## Na2LiMnCl6 (P1, #1)
r2SCAN+U results
m_e*: 11.00 m_e

## Rb2PaBr4Cl2 (C2/m)
r2SCAN+rVV10 results
m_e*: 8.60 m_e

## Li2Sr4Si4ON8 (P4/mnc, #128)
r2SCAN meta-GGA results
m_e*: 0.66 m_e

## barium tetrafluoroborate (C2/m, #12)
r2SCAN meta-GGA results
m_e*: 1.00 m_e